At the DFT (LDA) level, tetragonal Ag3Y2 [I4/mmm] shows a formation energy of -0.33 eV/atom.
At the DFT (LDA) level, monoclinic BaSe2Te [Cc] (remark: doubtful: it relaxed to a cell whose proportions differ from the given one's by over 8%) shows a formation energy of -0.93 eV/atom.
At the DFT-PBEsol level, cubic BiIrTi [F-43m] shows a formation energy of -0.45 eV/atom.
At the vdW-DF-cx level, tetragonal TiWGeSi3 [P4/mmm] shows a formation energy of -0.38 eV/atom.